Formula, Symmetry, Case, Theory, Remark, Result, measured
andalusite (Al2SiO5), -, at 16 GPa, HSE, -, calculated band gap 7.2 eV, "Al2SiO5 (andalusite, Pnnm) at ambient pressure: band gap 9.2 eV (300 K, normal-incidence specular reflectance)"
NiTlTe, C2/m, -, GGA-PBEsol, -, formation energy -0.1 eV per atom, -
C20F18N4, P-1, -, rVV10, doubtful, electron effective mass 3.68 electron masses, -
CdHg2S2Se, R3m, -, vdW-DF-cx, -, volume 27 Å³ per atom, -
LaIrPdSb2, P4/nmm, -, HSE, -, density of states within about 0.2 eV of the Fermi level 0.312 states/eV per atom, -
Ag3P11, Cm, -, mTASK, -, calculated smallest direct gap 1.786 eV, -
MgMnMo2O8, P2, -, PBEsol+DMFT, -, largest lasting moment of a d shell in the paramagnet 4.769 μB; largest instantaneous moment of a d shell 4.795 μB, -
Y3Co4As4, Immm, -, GGA-PBEsol, -, density of states within about 0.4 eV of the Fermi level 0.722 states/eV per atom; shear modulus (Hill average) 68.01 GPa; Young's modulus (Hill average) 174.8 GPa; Poisson's ratio (Hill average) 0.285; longitudinal speed of sound in a polycrystal 5.522 km/s; transverse speed of sound in a polycrystal 3.027 km/s, -